Compound & Symmetry & Case & Theory & Remark & Result \\
\hline
Ba2Mg2SeS3 & Pmm2 & - & HSE06 & - & computed minimum direct band gap 3.095 eV \\
Hg$_3$CdS$_4$ & P$\bar{4}$3m & - & PBEsol & - & wavenumber of the lowest-lying optical phonon at the Brillouin zone centre (negative if imaginary) 23.46 1/cm \\
Al$_2$NbW$_5$ & P$\bar{4}$m2 & - & mBEEF & - & E$_{form}$ -0.1 eV atom⁻¹ \\
Ni$_4$Pt & I4/m & [110] axis strained uniaxially by -3% & HSE06 & - & computed bandgap 0.0 eV \\
Sr2GeO4 & Fddd & - & SevenNet-0 (machine-learned potential) & - & volume per atom 17 Å³/atom \\
NiPt$_2$Ta & I$\bar{4}$m2 & - & HSE06 & without LO-TO splitting & highest phonon wavenumber at q = 0 (without LO–TO splitting) 209 1/cm \\
ZnCuPtBa & R3m & - & HSEsol & - & computed bandgap 0.0 eV \\
BiAgCs$_2$Cl$_6$ double perovskite & Fm$\bar{3}$m & -2.4% (001) biaxial strain, out-of-plane dimension fixed & mBEEF & - & energy relative to the unstrained structure 8.255 meV/atom; mean biaxial stress (tension positive) -1.603 GPa \\
In2Ga2P3Bi & Cmm2 & - & r2SCAN & - & volume per atom 26 Å³/atom \\
RuTa$_3$ & Pm$\bar{3}$n & - & PBEsol & - & DOS near E$_F$ (about ±0.2 eV) 0.632 states/eV per atom; G$_H$ 101.2 GPa; VRH-averaged elastic modulus E 267.3 GPa; elastic constant C$_{11}$ 473.6 GPa; elastic constant C$_{12}$ 135.8 GPa; elastic constant C$_{44}$ 70.91 GPa \\
MoTiSSe$_3$ & P3m1 & +1.6% (0001) biaxial strain, out-of-plane dimension fixed & HISS & doubtful & computed minimum direct band gap 1.337 eV \\
Co$_2$WTa$_3$ & Fmm2 & (001) biaxial strain, ε = +1.5% & MACE-MPA-0 (machine-learned potential) & without LO-TO splitting & highest phonon wavenumber at q = 0 (without LO–TO splitting) 210 1/cm \\